Calculated properties

Ni at the Σ7 (111) twist grain boundary of fcc Cu, taking the place of copper atoms, 0.86 solute atoms per square nanometre by r²SCAN + Landauer transport (remark: this method missed its lab check on pure metals' clean boundaries; the solute hardly binds there; the solute's site lies off the boundary plane; the solute changed the boundary's structure; may not be converged) → ΔRA relative to the clean boundary 0.011 fΩ m², specific resistance 0.115 fΩ m², mean probability of electron backscattering at the interface 11.4 %, ballistic Landauer conductance per unit area 0.9886 ×10¹⁵ S/m²